Computed values

| Compound | System | Method | Result |
|---|---|---|---|
| GaN in the NaCl (B1) structure containing 25% zinc and 25% germanium on the metal sites | zero pressure, one Ga24Zn12Ge12N48 SQS | r2SCAN+rVV10 | ECN of Ga 5.8; d_mean(Ga), bond length 2.103 Å; ECN of Ge 5.7; d_mean(Ge), bond length 2.024 Å; ECN of Zn 5.9; d_mean(Zn), bond length 2.188 Å |
| wurtzite GaN with Ca on 18.8% of the cation sites and compensating vacancies on 6.25% of the N sites | stress-free, one quasi-random Ga39Ca9N45 cell | r2SCAN+rVV10 | ECN of Ga 3.8; d_mean(Ga), bond length 1.944 Å; ECN of Ca 3.6; d_mean(Ca), bond length 2.302 Å; ECN of N 3.6; d_mean(N), bond length 1.957 Å |
| layered hexagonal (held flat) GaN with In on 16.7% of the cation sites | clamped to the wurtzite phase's (0001) plane at -3% biaxial strain, one quasi-random Ga40In8N48 cell | r2SCAN+rVV10 | ECN of Ga 3.2; d_mean(Ga), bond length 1.856 Å; ECN of In 3.5; d_mean(In), bond length 2.081 Å; ECN of N 3.1; d_mean(N), bond length 1.875 Å |